PET-OMAD-S (machine-learned potential) predicts that HfNi2Si2 (space group I4/mmm) (-1% uniaxial strain along [110]) has a strain-induced change in total energy of 0.788 meV/atom and a uniaxial stress (+ tensile, − compressive) of -1.969 GPa.

DFT-PBEsol gives In3GaAsSb3 (space group R3m, rhombohedral) (under biaxial strain of -0.8% in the (10-10) plane) a strain-induced change in total energy of 1.114 meV/atom and a mean in-plane stress (negative in compression) of -0.699 GPa.